| Formula | Space group | Theory | Mean Bader atomic volume of strontium [Å^3] | Mean Bader atomic volume of silver [Å^3] | Mean Bader atomic volume of nitrogen [Å^3] |
|---|---|---|---|---|---|
| Sr6Ag16N | Im-3m | DFT (r2SCAN) | 19.6 | 22.9 | 22.6 |